A neutral Bi atom on Si's site in clean strained Si(001)-(2×1), ε$_∥$ = −1.5% (2.29 nm² supercell) was studied in rev-vdW-DF2//r²SCAN+rVV10 (remark: r2SCAN+rVV10 missed its lab check; may include the trapping of the dopant's carrier; the reference's carrier lies at the surface, so it depends on that one's depth), where its segregation energy to the first (top) atomic layer from the 9th (negative = energetically favored) equals -2.23 eV, its E$_{seg}$, 9th → 2nd layer (negative if favorable) equals -0.68 eV, its ΔE$_{seg}$ (L9 → L3, trough site between dimer rows), <0 favourable equals -0.45 eV, its segregation energy from layer 9 to layer 3 (beneath a dimer row), negative if favorable equals -0.25 eV, its fourth-layer segregation energy between the dimer rows, referenced to the ninth layer, negative if favourable equals -0.40 eV and its segregation energy from the ninth to the fourth atomic layer (under a dimer row), negative if favourable equals -0.21 eV.

A neutral As atom on Si's site in clean Si(001)-2×1, strained by +1.5% in its plane (cell area 2.44 nm²) was studied in r²SCAN+rVV10 (remark: this method missed its lab check; a carrier lies partly on the slab's underside; the reference's carrier lies at the surface, so it depends on that one's depth), where its segregation energy from the ninth atomic layer to the top atomic layer (negative if favourable) equals -1.29 eV, its energy to move the atom from the ninth to the second atomic layer, negative if favourable equals -0.34 eV, its segregation energy L9 → L3 (between dimer rows), negative if segregation is favoured equals -0.09 eV, its E$_{seg}$ from layer 9 to layer 3 under a dimer row, negative if favourable equals -0.33 eV, its segregation energy, ninth to fourth atomic layer between the dimer rows, negative values favorable equals -0.12 eV and its segregation energy from the ninth atomic layer to the fourth atomic layer (under a dimer row), negative if favorable equals -0.46 eV.

A neutral Te atom on Si's site in clean strained Si(001)-(2×1), ε$_∥$ = +3.0% (2.51 nm² supercell) was studied in r²SCAN+rVV10 (remark: this method missed its lab check; includes a rearrangement of the surface), where its segregation energy to the first (top) atomic layer from the 9th (negative = energetically favored) equals -3.00 eV, its E$_{seg}$, 9th → 2nd layer (negative if favorable) equals -1.18 eV and its segregation energy from the ninth to the fourth atomic layer (under a dimer row), negative if favourable equals -1.82 eV.